{"compound": "Sr3Ru2O7", "space_group": "I4/mmm", "method": "HSE06", "net magnetic moment μ [μB per atom]": 0.33}
{"compound": "Co2AgCu2", "space_group": "R-3m", "method": "PBEsol", "net magnetic moment μ [μB per atom]": 0.63}